Computed values

* single Ru interstitial in amorphous SiO2 containing one OH group for every six Si atoms, EF at midgap: r2SCAN+rVV10 on r2SCAN geometries (remark: not checked against measurements; the glass is a bond-switching model) ground-state charge state 1 e
* Al-atom interstitial in amorphous SiCN:H film material with hydrogen concentration of 39 at.%, EF at midgap: r2SCAN (remark: not checked against measurements; the glass is a bond-switching model) ground-state charge state 1 e
* an extra La atom in amorphous silicon oxycarbide with 9% C and no H, Fermi level at mid-gap: PBEsol on r2SCAN geometries (remark: not checked against measurements; the glass is a bond-switching model) ground-state charge state 1 e
* Li_i in amorphous Al2O3, EF at midgap: r2SCAN (remark: not checked against measurements; a learned potential made the glass) ground-state charge state 1 e